gaseous H2O2
functional: PBE0-D3(BJ)
d(O-H): 0.96 Å
O-O distance: 1.43 Å

Rh(CH2CHCH2)(CO)···H2O precursor complex on the gas-phase oxidative-addition pathway to RhH(CH2CHCH2)(OH)(CO), singlet state
functional: ωB97X-D3(BJ)
d(O–H) for the bond broken by the reaction: 0.97 Å
O-H Mayer bond order (bond broken by the reaction): 0.97
Rh–O separation for the bond created by the reaction: 2.23 Å
Rh-O Mayer bond order (bond formed by the reaction): 0.22
Rh–H separation for the bond created by the reaction: 2.71 Å
Rh-H Mayer bond order (bond formed by the reaction): 0.00